First-principles data

Formula; Case; Method; Remark; Forward activation energy from the local minimum immediately preceding the transition state [eV]; Transition-state energy relative to the local minimum just after it on the reaction path [eV]
elementary step CH₂OH* + * → CHOH* + H* on Rh(211); -; non-spin-polarized r2SCAN+rVV10//rev-vdW-DF2 in VASP; "the same calculation in rev-vdW-DF2 missed its lab check; these minima needn't be the lowest"; 0.067; 0.689
CCCCC* dissociation into CCCC* and C* on Ir(211); -; non-spin-polarized r2SCAN+rVV10//rev-vdW-DF2; "the same calculation in rev-vdW-DF2 missed its lab check; these minima needn't be the lowest"; 0.738; 1.087
reaction MoF2* → MoF* + F* on β-Mo2N(001); -; non-spin-polarized r2SCAN+rVV10//rev-vdW-DF2 in VASP; "the same calculation in rev-vdW-DF2 missed its lab check; these minima needn't be the lowest"; 0.380; -0.007
elementary step CH₂N* + * → HCN* + H* on Ru(0001); -; non-spin-polarized r2SCAN+rVV10//rev-vdW-DF2; "the same calculation in rev-vdW-DF2 missed its lab check; these minima needn't be the lowest"; 0.670; 0.715
breakdown of CHCHO already adsorbed on molybdenum (111) into HCO* and CH*; -; non-spin-polarized r2SCAN+rVV10//rev-vdW-DF2 in VASP; "the same calculation in rev-vdW-DF2 missed its lab check; these minima needn't be the lowest"; 0.523; 0.404
elementary step CH₃NHC* + * → CH₃NC* + H* on W(110); -; non-spin-polarized r2SCAN+rVV10//rev-vdW-DF2 in VASP; "the same calculation in rev-vdW-DF2 missed its lab check; these minima needn't be the lowest"; 1.133; 1.745
reaction SiHI3* → SiI3* + H* on δ-Ni2Si(100); -; non-spin-polarized r2SCAN+rVV10//rev-vdW-DF2 in VASP; "the same calculation in rev-vdW-DF2 missed its lab check; these minima needn't be the lowest"; 0.023; 0.194
reaction Ni(dmap)* → Ni(CH3N(CH3)CH2C(CH3)O)* + H* on NiSi(111); dmap: 1-dimethylamino-2-propoxide; non-spin-polarized r2SCAN+rVV10//rev-vdW-DF2 in VASP; "the same calculation in rev-vdW-DF2 missed its lab check; these minima needn't be the lowest"; 1.315; 0.087
AlH(CH₃)F* → Al(CH₃)F* + H* step on an Al₃Ti(110) slab; -; non-spin-polarized r2SCAN+rVV10//rev-vdW-DF2; "the same calculation in rev-vdW-DF2 missed its lab check; these minima needn't be the lowest"; 0.387; 0.119